| compound | symmetry | case | method | remark | result |
|---|---|---|---|---|---|
| CrMnRuSb | F-43m, no. 216 | (110) surface, thickness t = 4.3 Å | PBEsol+DMFT | - | largest long-lived d-shell local moment in the paramagnetic state 3.941 μ_B; largest equal-time local magnetic moment of any d shell 4.098 μ_B |
| ZrCoPt₂ | I4/mmm, no. 139 | (100) surface, thickness t = 7.8 Å | PBEsol+DMFT | - | largest long-lived d-shell local moment in the paramagnetic state 1.891 μ_B; largest equal-time local magnetic moment of any d shell 1.984 μ_B |
| Ti3In2 | - | (10-11) film, about 8 Å thick ({411} on the underlying cubic axes), with Al for the outermost In | PBEsol+DMFT | - | largest long-lived d-shell local moment in the paramagnetic state 0.700 μ_B; largest equal-time local magnetic moment of any d shell 1.774 μ_B; ratio of the quasiparticle effective mass to the band mass 1.488 |
| Fe₂TlS₂ | I4/mmm, no. 139 | - | PBEsol+DMFT | - | largest long-lived d-shell local moment in the paramagnetic state 0.222 μ_B; largest equal-time local magnetic moment of any d shell 1.812 μ_B |
| wolframite-type NiMoO₄ | - | rhenium dopant on a molybdenum site (Re_Mo), substituted fraction x = 1/4 | PBEsol+DMFT | not the ground state | largest long-lived d-shell local moment in the paramagnetic state 1.799 μ_B; largest equal-time local magnetic moment of any d shell 1.865 μ_B |
| Ni3V2O8 | Cmce | Nb substituting for V, 1 in 4 | PBEsol+DMFT | - | largest long-lived d-shell local moment in the paramagnetic state 1.837 μ_B; largest equal-time local magnetic moment of any d shell 1.885 μ_B |
| Cu₃Sn | P6₃/mmc, no. 194 | manganese dopant on a copper site (Mn_Cu), 8.33% Mn doping | PBEsol+DMFT | - | largest long-lived d-shell local moment in the paramagnetic state 3.354 μ_B; largest equal-time local magnetic moment of any d shell 3.525 μ_B |
| HfCoPt2 | P4/mmm | - | PBEsol+DMFT | - | largest long-lived d-shell local moment in the paramagnetic state 0.527 μ_B; largest equal-time local magnetic moment of any d shell 1.494 μ_B |
| CoC₆N₆H₈O₂ | C2/m, no. 12 | neutral nitrogen vacancy (V_N) (next to 1 C), 46-atom supercell | PBEsol+DMFT | - | largest long-lived d-shell local moment in the paramagnetic state 2.810 μ_B; largest equal-time local magnetic moment of any d shell 2.853 μ_B |
| Sc3Zr3FeBi2 | P-62m | - | PBEsol+DMFT | - | largest long-lived d-shell local moment in the paramagnetic state 0.466 μ_B; largest equal-time local magnetic moment of any d shell 1.842 μ_B |
| L21 VNi₂Al | - | cobalt dopant on a nickel site (Co_Ni), substituted fraction x = 1/16 | PBEsol+DMFT | - | largest long-lived d-shell local moment in the paramagnetic state 0.597 μ_B; largest equal-time local magnetic moment of any d shell 1.973 μ_B |
| TiPtAu | P4/nmm, no. 129 | - | PBEsol+DMFT | - | largest long-lived d-shell local moment in the paramagnetic state 0.107 μ_B; largest equal-time local magnetic moment of any d shell 1.571 μ_B; ratio of the quasiparticle effective mass to the band mass 1.120 |
| TiV₂WN₂ | Imm2, no. 44 | - | PBEsol+DMFT | - | largest long-lived d-shell local moment in the paramagnetic state 0.282 μ_B; largest equal-time local magnetic moment of any d shell 1.831 μ_B; ratio of the quasiparticle effective mass to the band mass 1.271 |
| Sr₂CuO₃ | Immm, no. 71 | - | PBEsol+DMFT | - | largest long-lived d-shell local moment in the paramagnetic state 0.133 μ_B; largest equal-time local magnetic moment of any d shell 0.759 μ_B |
| RuIr₃Si₂ | Pmc2₁, no. 26 | nickel dopant on a silicon site (Ni_Si) (10-fold site), 25% Ni doping | PBEsol+DMFT | - | largest long-lived d-shell local moment in the paramagnetic state 0.201 μ_B; largest equal-time local magnetic moment of any d shell 1.540 μ_B |
| Mn₂AuS₄ | Fd-3m, no. 227 | - | PBEsol+DMFT | - | largest long-lived d-shell local moment in the paramagnetic state 2.644 μ_B; largest equal-time local magnetic moment of any d shell 2.988 μ_B |
| Co | Fm-3m | Pb substituting for Co, 1 in 27 | PBEsol+DMFT | - | largest long-lived d-shell local moment in the paramagnetic state 0.769 μ_B; largest equal-time local magnetic moment of any d shell 1.629 μ_B |
| CoPd₅ | R32, no. 155 | iron dopant on a cobalt site (Fe_Co), substituted fraction x = 1/4 | PBEsol+DMFT | - | largest long-lived d-shell local moment in the paramagnetic state 3.096 μ_B; largest equal-time local magnetic moment of any d shell 3.189 μ_B |
| Ni₃RhAg₂Cu₆ | I4mm, no. 107 | - | PBEsol+DMFT | - | largest long-lived d-shell local moment in the paramagnetic state 0.427 μ_B; largest equal-time local magnetic moment of any d shell 1.134 μ_B; ratio of the quasiparticle effective mass to the band mass 1.822 |
| CoSn₂ | I4/mcm, no. 140 | titanium dopant on a cobalt site (Ti_Co), substituted fraction x = 1/8 | PBEsol+DMFT | - | largest long-lived d-shell local moment in the paramagnetic state 0.228 μ_B; largest equal-time local magnetic moment of any d shell 1.675 μ_B |
| MnZn₄Ga₈ | Immm, no. 71 | - | PBEsol+DMFT | - | largest long-lived d-shell local moment in the paramagnetic state 2.161 μ_B; largest equal-time local magnetic moment of any d shell 2.735 μ_B |
| B20 CoSi | - | titanium dopant on a cobalt site (Ti_Co), substituted fraction x = 1/16 | PBEsol+DMFT | - | largest long-lived d-shell local moment in the paramagnetic state 0.335 μ_B; largest equal-time local magnetic moment of any d shell 1.663 μ_B |
| FeNbO₄ | C2/m, no. 12 | nitrogen dopant on an oxygen site (N_O) (site 2 of 4), substituted fraction x = 1/24 | PBEsol+DMFT | not the ground state | largest long-lived d-shell local moment in the paramagnetic state 4.689 μ_B; largest equal-time local magnetic moment of any d shell 4.718 μ_B |
| LaFe | R-3m, no. 166 | - | PBEsol+DMFT | - | largest long-lived d-shell local moment in the paramagnetic state 0.914 μ_B; largest equal-time local magnetic moment of any d shell 1.979 μ_B; ratio of the quasiparticle effective mass to the band mass 1.919 |
| Mn3Ga | - | (10-10) film, about 9 Å thick, with In for the outermost Ga | PBEsol+DMFT | - | largest long-lived d-shell local moment in the paramagnetic state 2.170 μ_B; largest equal-time local magnetic moment of any d shell 2.822 μ_B |
| VW₄CrN₆ | P3m1, no. 156 | nickel dopant on a chromium site (Ni_Cr), substituted fraction x = 1/4 | PBEsol+DMFT | - | largest long-lived d-shell local moment in the paramagnetic state 2.178 μ_B; largest equal-time local magnetic moment of any d shell 2.783 μ_B |
| Sc₂Co₃Au₄ | Fmmm, no. 69 | - | PBEsol+DMFT | - | largest long-lived d-shell local moment in the paramagnetic state 0.892 μ_B; largest equal-time local magnetic moment of any d shell 1.599 μ_B; ratio of the quasiparticle effective mass to the band mass 2.537 |
| Nb₂GaC MAX phase | P6₃/mmc, no. 194 | scandium dopant on a niobium site (Sc_Nb), substituted fraction x = 1/16 | PBEsol+DMFT | - | largest long-lived d-shell local moment in the paramagnetic state 0.098 μ_B; largest equal-time local magnetic moment of any d shell 1.694 μ_B |
| W₃MoCr₂ | P4/mmm, no. 123 | (110) surface, thickness t = 8.6 Å | PBEsol+DMFT | - | largest long-lived d-shell local moment in the paramagnetic state 0.407 μ_B; largest equal-time local magnetic moment of any d shell 2.026 μ_B; ratio of the quasiparticle effective mass to the band mass 1.194 |
| Mg₅MnPt₆ | Immm, no. 71 | (001) surface, thickness t = 6.2 Å | PBEsol+DMFT | - | largest long-lived d-shell local moment in the paramagnetic state 3.914 μ_B; largest equal-time local magnetic moment of any d shell 4.012 μ_B |
| HoRu₂Si₂ | I4/mmm, no. 139 | - | PBEsol+DMFT | - | largest long-lived d-shell local moment in the paramagnetic state 0.053 μ_B; largest equal-time local magnetic moment of any d shell 1.420 μ_B; ratio of the quasiparticle effective mass to the band mass 1.074 |
| TaVO₅ | Pnma, no. 62 | carbon dopant on an oxygen site (C_O) (site 3 of 4), substituted fraction x = 1/20 | PBEsol+DMFT | - | largest long-lived d-shell local moment in the paramagnetic state 0.288 μ_B; largest equal-time local magnetic moment of any d shell 1.536 μ_B |